Calculated properties

[PET-OMat-S (machine-learned potential)] Ag3Cu3Sn2 (space group Pm, #6), +0.8% uniaxial strain along [001]: elastic strain energy = 0.162 meV/atom, uniaxial normal stress (compression negative) = 0.368 GPa
[DFT (LDA)] Nb3MoS7Se (space group P3m1, #156), +1.5% biaxial strain in the (0001) plane, other dimensions held: elastic strain energy = 6.436 meV/atom, average in-plane stress (tensile positive) = 3.624 GPa
[MACE-MPA-0 (machine-learned potential)] InVO4 (indium orthovanadate) (space group I41/a, #88), +1.5% uniaxial strain along [110], other dimensions held: elastic strain energy = 1.675 meV/atom, uniaxial normal stress (compression negative) = 3.076 GPa
[CHGNet 0.3.0 (machine-learned potential)] ordered Ni2Si0.5Ge0.5O4 (space group F-43m, #216), -1.5% biaxial strain in the (001) plane: elastic strain energy = 2.845 meV/atom, average in-plane stress (tensile positive) = -3.148 GPa
[PET-MAD-S 1.6 (machine-learned potential)] 6H-ZnSe (space group P63mc), +3% uniaxial strain along [1-100], other dimensions held: elastic strain energy = 6.169 meV/atom, uniaxial normal stress (compression negative) = 2.880 GPa
[PET-OMat-S (machine-learned potential)] NaNbCl6 (sodium hexachloroniobate(V)), sheet, +3% biaxial strain in its plane: elastic strain energy = 1.631 meV/atom, avg. in-plane σ_2D (tension > 0) = 0.254 N/m
[GFN1-xTB (tight binding)] ordered Ga0.8Al0.2P (space group Cm, #8), +1% biaxial strain in the (001) plane: elastic strain energy = 1.701 meV/atom, average in-plane stress (tensile positive) = 1.212 GPa
[PET-OMAD-S (machine-learned potential)] ordered PdSe0.5Te0.5 (space group P-6m2, #187), +1% biaxial strain in the (11-20) plane: elastic strain energy = 1.045 meV/atom, average in-plane stress (tensile positive) = 0.850 GPa